Simulation summary

compound, case, theory, remark, result
polar orthorhombic (Pca21) HfO2 with Ce on 6.25% of the cation sites, "epitaxially strained to the (001) plane of the polar phase at 0% biaxial strain, in its own lowest-energy orientation, single Hf30Ce2O64 SQS", r2SCAN meta-GGA, not checked against measurements, calculated VBM–CBM gap (counting any defect levels) 2.3 eV
wurtzite GaN doped with 16.7% La on the cation sites, "(0001) film, εxx = εyy = -2%, single SQS cell (Ga40La8N48)", HSE06 on r2SCAN+rVV10 geometries, this method missed its lab check, calculated VBM–CBM gap (counting any defect levels) 2.5 eV
zinc blende GaN with Mg on 8.33% of the cation sites and O on 8.33% of the anion sites, "stress-free, one quasi-random Ga44Mg4N44O4 cell", HSE06 on r2SCAN+rVV10 geometries, this method missed its lab check, calculated VBM–CBM gap (counting any defect levels) 3.0 eV
"Hf0.5Zr0.5O2 in the tetragonal P42/nmc structure with Ba replacing 3.12% of the cations, charge-balanced by vacancies on 1.56% of the O sites", "epitaxially strained to the (001) plane of the polar phase at +1% biaxial strain, in its own lowest-energy orientation, single Zr16Hf15BaO63 SQS", DFT (PBEsol), "not checked against measurements; the tetragonal cell is distorted, and is tetragonal only on average", calculated VBM–CBM gap (counting any defect levels) 4.1 eV
Si-doped rocksalt Al0.75Sc0.25N with Si on 18.8% of cation sites and charge-compensating cation vacancies on 6.25%, "fully relaxed, single Al24Sc12Si9N48 SQS", DFT-LDA, the same calculation in HSE06 missed its lab check, calculated VBM–CBM gap (counting any defect levels) 1.1 eV
monoclinic (P21/c) HfO2, "clamped to the polar phase's (011) plane at -2% biaxial strain, in its own lowest orientation", HSE06 on r2SCAN+rVV10 geometries, not checked against measurements, calculated VBM–CBM gap 5.9 eV
"Hf0.5Zr0.5O2 (polar orthorhombic, Pca2_1) co-doped with Al on 12.5% and Ti on 6.25% of cation sites, with charge-compensating vacancies on 3.12% of the O sublattice", "no applied stress, one quasirandom Hf13Zr13Al4Ti2O62 supercell, lowest-energy route found for polarity inversion of 32 f.u., path unconstrained", HSE06 on r2SCAN+rVV10 geometries, a more distorted form of the stress-free polar phase is lower, calculated VBM–CBM gap (at the transition state) 4.4 eV
Sc-doped polar orthorhombic Hf0.5Zr0.5O2 (Pca2₁) with Sc on 18.8% of cation sites and charge-compensating vacancies on 4.69% of O sites, "fully relaxed, single Hf13Zr13Sc6O61 SQS", HSE06 on r2SCAN+rVV10 geometries, not checked against measurements; the polar phase is strongly distorted; a more distorted form of the stress-free polar phase is lower, calculated VBM–CBM gap (counting any defect levels) 5.3 eV
polar orthorhombic (Pca21) Hf0.5Zr0.5O2 with Ce on 6.25% of the cation sites, "(111) film, εxx = εyy = +2%, single SQS cell (Hf15Zr15Ce2O64)", DFT (PBEsol), not checked against measurements, calculated VBM–CBM gap (counting any defect levels) 2.0 eV
rutile TiO2 with 1 Ti replaced by Mg and 1 oxygen vacancy in a supercell of 8 formula units, "film orientation: (101), in-plane lattice: clamped to IrO2, space group: P1, configuration: lowest in energy found", DD-PBE0 on r2SCAN+rVV10 geometries, not checked against measurements; for one orientation of the dopants, calculated VBM–CBM gap 3.6 eV
t-phase (P42/nmc) ZrO2 with Al and Si dopants on 6.25% and 3.12% of the cation sites and compensating vacancies on 1.56% of the O sublattice, "fully relaxed, single Zr29Al2SiO63 SQS", HSE06 hybrid DFT, "not checked against measurements; the tetragonal cell is distorted, and is tetragonal only on average", calculated VBM–CBM gap (counting any defect levels) 5.6 eV
"MgO:Be (rock salt, 5 Be_Mg in 16 f.u.)", "most stable configuration found, fully relaxed cell, P1 symmetry", HSE06 on r2SCAN+rVV10 geometries, not checked against measurements; the rock-salt cell is probably only metastable, calculated VBM–CBM gap 6.5 eV